At the HSE06 ΔSCF on r2SCAN+rVV10 geometries level, a surface O atom (bonded to H and Zr, and to Si of the adsorbate; donating an H bond to Cl; 0.4 Å above the adsorbate-free surface's top heavy atom) beside reacted Si(nPr)Cl3 (split into C3H7Cl2Si (on O and Zr) and Cl (on Zr)) on hydroxylated monoclinic ZrO2(-111), with 4.5 bridging OH per nm² (coverage 0.75 per nm²) (remark: its lab check passed, but had no case like this; other products may be lower) shows a BE(O 1s) relative to E<sub>vac</sub> of the surface prior to adsorption (single-line experimental calibration) of 537.13 eV and a ΔBE(O 1s) vs. the substrate peak of 2.50 eV.

At the r²SCAN level, oxygen vacancy (V_O) close to the interface between amorphous Al<sub>2</sub>O<sub>3</sub> and amorphous InGaZn<sub>4</sub>O<sub>7</sub> (interface 2, depth 5.1 Å into a-Al<sub>2</sub>O<sub>3</sub>, 3 aluminum neighbors) (remark: one site in one model; shallow levels aren't counted; a lower structure may be missing) shows a Fermi-level-independent charge state in the band gap of amorphous InGaZn<sub>4</sub>O<sub>7</sub> of 2 e.

According to r2SCAN+rVV10 + transition-state theory with a kT/h prefactor, Si DB with N_2O backbonding near the Si<sub>2</sub>N<sub>2</sub>O/Si(001) interface (3.5 Å into the amorphous Si2N2O from interface 1, total charge 0, reaction: Si• + H2O → Si-OH + H) (remark: one path at one site in one model; the released atom ends up bonded, not free; not checked against measurements) has a base-10 logarithm of the zero-point-corrected forward rate in s⁻¹ at 125 °C of 0.9, a base-10 logarithm of the zero-point-corrected forward rate in s⁻¹ at 400 °C of 6.0, a log10 of the ZPE-corrected reverse rate constant in s⁻¹ at 125 °C of -2.6 and a log10 of the ZPE-corrected reverse rate constant in s⁻¹ at 400 °C of 4.0.

At the one-shot HSE06 on r2SCAN+rVV10 orbitals and geometries level, an unsupported 6-cation-layer (010) slab cleaved from ferroelectric o-HfO<sub>2</sub> (Pca21) (c is the polar axis, 3 O exchanged for 2 N, 1× per 26 Å² on each surface) (remark: not checked against measurements; the k-mesh can miss a band edge) shows a mean ionization potential (IP) of the top and bottom surfaces of 7.19 eV, a mean electron affinity of the two faces of 2.95 eV and a theoretical E<sub>g</sub> (counting any surface states) of 4.24 eV.

At the RPBE//r2SCAN+rVV10 level, the reaction Mo(MeCp)(CO)2(NO) → C8H6MoNO3* + H* (by C-H scission; Mo(MeCp)(CO)2(NO) = dicarbonyl(methylcyclopentadienyl)(nitrosyl)molybdenum) on clean Cu(111) surface (0.88 nm² supercell) (remark: not checked against measurements) shows a reaction energy to the adsorbed products, relative to the separated reactants of 1.61 eV.

According to harmonic transition-state theory on r2SCAN+rVV10//rev-vdW-DF2, the reaction Ti(N(CH3)2)2(NH)Cl* → Ti(N(CH3)2)2(HCl)N* on N/Ti-terminated TiN(100) (remark: the same calculation in rev-vdW-DF2 missed its lab check on barriers; probably too high; no saddle, and the path may rise further) has a log10 of the forward rate coefficient in s⁻¹ at 200 °C of -42.6, a log10 of the forward rate coefficient in s⁻¹ at 300 °C of -32.4 and a log10 of the forward rate coefficient in s⁻¹ at 400 °C of -25.1.

According to HSE06, the complex formed by a vacant O site and O-site F (VO–FO) in C-type Y<sub>2</sub>O<sub>3</sub> (lowest-energy structure on the migration pathway) (remark: a rival form or path lies close; not checked against measurements) has a lowest of the three principal elastic dipole components, charge +1, Fermi level pinned to the VBM (positive = lattice dilation) of 1.4 eV, a second-largest principal value of the elastic dipole tensor P<sub>ij</sub> at q = +1 with the Fermi level at the valence band edge (positive sign for expansion) of 3.2 eV and an elastic dipole tensor, max. principal value (q = +1, E<sub>F</sub> at VBM, > 0 for expansion) of 3.3 eV.

At the transition-state theory on ωB97M-V//r2SCAN+rVV10 level, the etch step (*Si)2(*SiH)Si(OH) + HF(g) → (*Si)(*SiH)SiF(OH) + *SiH (HF breaking the Si-Si back bond) on one-OH-one-H-per-dimer Si(100)-(2×1) with all OH on the same side of the row (1.18 nm² surface cell) (remark: r2SCAN+rVV10 missed its lab check on barriers) shows a log10(rate/s⁻¹) per free site, from the gas at 1 Torr and 250 °C of -8.3, a log10(rate/s⁻¹) per free site, from the gas at 1 Torr and 600 °C of -3.7, a log10 of the kinetic constant in s⁻¹ for the adsorbed molecule passing over the barrier at 25 °C of -17.1, a log10 of the kinetic constant in s⁻¹ for the adsorbed molecule passing over the barrier at 250 °C of -4.1 and a log10 of the kinetic constant in s⁻¹ for the adsorbed molecule passing over the barrier at 600 °C of 2.9.